Simulation summary

2H-MoSe2 (P63/mmc) with F on 6.25% of the Se sites (2.0×10²¹ cm⁻³) (bulk layered crystal, periodic array of neutral dopants, at the undoped r2SCAN+rVV10 lattice, site symmetry m, no spin-orbit coupling) was studied in r2SCAN on r2SCAN+rVV10 geometries (remark: not checked against measurements), where its calculated band gap of the undoped host equals 0.998 eV. Within HSE06 on r2SCAN geometries, F-43m SiGe containing 7.3×10²⁰ cm⁻³ of S_Si defects (3.12% of Si sites) (ordered alloy, periodic dopants (q = 0, site sym. -43m), undoped r2SCAN cell, w/o SOC) (remark: not checked against measurements) is found to have a calculated band gap of the undoped host of 1.091 eV.